Calculated properties

[DFT (LDA)] PdAuAgIn (F-43m), -0.75% biaxial strain in the (111) plane: length of lattice vector a = 6.403 Å, mass density = 13.31 g/cm^3, ⟨d_NN⟩ = 2.763 Å, shortest Ag–neighbor distance in the first coordination shell = 2.763 Å, d_max from Ag to its first coordination shell = 2.801 Å, strain perpendicular to the (111) plane = 0.674 %
[DFT-r2SCAN] HfWN2 (hafnium tungsten nitride) (P-6m2, hexagonal), +3% uniaxial strain along [1-100]: length of lattice vector a = 3.214 Å, unit cell dimension c = 10.15 Å, mass density = 14.57 g/cm^3, ⟨d_NN⟩ = 2.195 Å, shortest W–neighbor distance in the first coordination shell = 2.167 Å, d_max from W to its first coordination shell = 2.281 Å
[DFT-PBE] HfZr2CN2 (I4mm, tetragonal), +2.4% biaxial strain in the (001) plane: length of lattice vector a = 3.337 Å, unit cell dimension c = 13.77 Å, mass density = 8.688 g/cm^3, ⟨d_NN⟩ = 2.280 Å, shortest Zr–neighbor distance in the first coordination shell = 2.288 Å, d_max from Zr to its first coordination shell = 2.361 Å
[r²SCAN+D3(BJ)] SnGeS4 (P3m1, trigonal): length of lattice vector a = 3.535 Å, unit cell dimension c = 11.82 Å, mass density = 4.148 g/cm^3, ⟨d_NN⟩ = 2.490 Å